Computed values

Task: estimate the PET-OMAD-S (machine-learned potential) result for Na2H2OS in Pm (+1.6% uniaxial strain along [001]).
Answer: volume 14.0 Å³ per atom

Q: What does LAK give for tetragonal RuZrSr2O6 in P4/mmm (remark: not the ground state)?
A: The computed band gap is 0.00 eV.

Q: What does AM05 give for monoclinic iron(III) tantalate in P21/c (remark: doubtful: it includes the strain energy of another functional's geometry)?
A: The formation energy is -2.23 eV per atom.

Q: What does PET-OMat-S (machine-learned potential) give for monoclinic Ni2Fe3 in C2/m (under uniaxial strain of -2.25% in the [001] direction, other dimensions fixed)?
A: The energy relative to the unstrained cell is 6.355 meV/atom and the uniaxial stress, positive in tension is -8.312 GPa.

Q: What does PBE0 give for PbZn3SeSTe2 in Cm (on the lattice of CdZn3SeSTe2)?
A: The computed band gap is 1.84 eV.

Task: estimate the PW91 result for trigonal InAu in P3m1.
Answer: density of states within about 0.4 eV of the Fermi level 0.343 states/eV per atom

Task: estimate the DFT (PBEsol) result for cubic Ca3GeS in Pm-3m.
Answer: energy relative to the Imma structure 155.5 meV/atom

Task: estimate the DFT (PBE) result for rhombohedral Ge3Si3N8 in R3.
Answer: elastic constant C33 451.8 GPa, elastic constant C44 107.0 GPa, Poisson's ratio (Hill average) 0.264, Vickers hardness (empirical estimate) 18.44 GPa, longitudinal speed of sound in a polycrystal 9.084 km/s and transverse speed of sound in a polycrystal 5.146 km/s

Task: estimate the DFT-LDA result for Mn2SnMoO7 in Cm (-1% biaxial strain in the (001) plane) (remark: doubtful: the gap is so narrow that the bands may be inverted).
Answer: mean electron effective mass 1.54 electron masses

Task: estimate the DFT (r2SCAN) result for orthorhombic Al5Ti3 in Pmmm.
Answer: density 3.654 g/cm³, mean distance to the nearest neighbour 2.752 Å, lattice constant a 3.901 Å, lattice constant b 4.020 Å, lattice constant c 8.070 Å and mean distance from the Ti site to its 12 nearest neighbours 2.825 Å

Measurements on AlN (wurtzite, P63mc) find a bulk modulus of 220 GPa.
Q: What does r²SCAN+D3(BJ) give for hexagonal aluminum nitride in P63/mmc?
A: The bulk modulus is 268 GPa.

Q: What does DFT (PBE) give for FePt3Ni2 in Pmmm (+1.5% biaxial strain in the (001) plane, other dimensions held)?
A: The density of states within about 0.4 eV of the Fermi level is 1.243 states/eV per atom, the spin polarisation near the Fermi level is -44.58 %, the largest spin moment on one atom is 3.058 μB, the energy relative to the unstrained cell is 8.855 meV/atom and the mean in-plane stress, positive in tension is 6.749 GPa.